compound, case, functional, remark, overall mean magnitude of the ¹⁷O NMR quadrupolar coupling C_Q [MHz], ¹⁷O QCC C_Q (mean magnitude over the 37 oxygen atoms coordinated to 3 metal centers) [MHz], ¹⁷O QCC C_Q (mean magnitude over the 58 oxygen atoms coordinated to 4 metal centers) [MHz]
"InGaZnO₄ (amorphous, quench rate = 3 K/ps)", "96 O atoms, sample 8, generated by quenching, no defect introduced", HSE06 on r²SCAN geometries, such values missed their lab check; a learned potential made the glass, 3.47, 4.72, 2.66